First-principles data

formula & space group & case & theory & remark & CBM effective mass [m_e] & observed \\
\hline
4H-ZnS & - & under biaxial strain of -0.8% in the (10$\bar{1}$0) plane & LDA & - & 0.17 & unstrained ZnS (phase not stated): electron mass = 0.28 m_e (at Γ) \\
Li2TaNbO6 & R3 & - & PBE & doubtful & 1.26 & - \\
TaAlSr$_2$O$_6$ & P4/mmm & under biaxial strain of +1.5% in the (001) plane, other dimensions fixed & SCAN & doubtful & 0.44 & - \\
InScYN$_3$ & I4mm & under biaxial strain of -2% in the (100) plane & r²SCAN & doubtful & 0.33 & - \\
HfGeO$_4$ & Cmmm & - & PBE & - & 0.35 & - \\
Mo2SeS3 & - & sheet, -2.4% uniaxial strain along a shortest lattice vector & LDA & doubtful & 0.65 & - \\
GeSiO4 & F-43m & on the lattice of SnSiO4 & PBE & - & 0.35 & - \\
B-Nb$_2$O$_5$ & C2/c & uniaxial [010] strain of +1.6% & PBEsol & doubtful: differences from other cells or methods may come from unequal k-meshes, smearings or other settings & 1.24 & Nb2O5 (α): electron mass = 4 m_e (oxygen-deficient, n-type, Seebeck effect) \\
Ge2SeTe & Cm & +2% biaxial strain in the (010) plane, other dimensions held & GLLB-SC & - & 0.27 & - \\
Zr$_2$PbBaO$_6$ & Pmm2 & uniaxial [001] strain of +3% & rVV10 & - & 1.25 & - \\
SnHfMg$_4$Si$_2$N$_8$ & P1 & - & PBEsol & - & 0.33 & - \\
Sn$_2$SbVO$_6$ & Amm2 & - & LDA+U & - & 0.40 & - \\